Computed values

At the TPSS level, Sr2P2O7 in C2/m (remark: doubtful) shows a directional harmonic mean hole mass ⟨1/mh*⟩⁻¹ of 2.830 m_e. At the r²SCAN level, monoclinic Sc₅GaN₆ in P2/m, #10 shows a directional harmonic mean hole mass ⟨1/mh*⟩⁻¹ of 0.407 m_e, an isotropic shear modulus μ (Hill approximation) of 145.7 GPa, a Young's modulus E in the Hill approximation of 355.8 GPa, a Poisson's ratio (Hill) of 0.221 and a vL (polycrystal) of 9.314 km/s.